[DD-PBE0 on HSE06 geometries] monoclinic O2Zr, Os_Zr, charge 0, spin 1, about C1 symmetry, nucleus: Zr with 7 O at 2.04 to 2.31 Å, 3.41 Å from the atom with the most spin (remark: hardly checked against measurements for such a metal; the isotropic part is numerically unsure by about 3 MHz; the isotropic part lacks core polarization): isotropic ⁹¹Zr hyperfine coupling a = -6.43 MHz